Task: estimate the r²SCAN result for the (1 0 0) tetragonal BaGa2Pt2 surface [P4/nmm] (4.4 Å thick film).
Answer: γ_surf 0.77 J m-2

Q: What does r²SCAN give for the (010) surface of Ti2NbSn [Cmcm] (9.6 Å film)?
A: The γ_surf is 1.73 J m-2.

Q: What does HSE06 give for the (11-20) trigonal Co2Fe3Ni surface [P3m1] (6.1 Å thick film) (remark: not the ground state; doubtful: it includes the strain energy of another functional's geometry)?
A: The γ_surf is 1.53 J m-2.

Task: estimate the PBEsol result for the (10-10) hexagonal Ca2RhZn3 surface [P63/mmc] (4.6 Å thick film).
Answer: γ_surf 0.85 J m-2